crystal	symmetry	system	functional	E_vac − EF [eV]
Mg-Zr-Zn compound MgZr₃Zn₄	I4/mmm	(116) surface	r²SCAN	4.0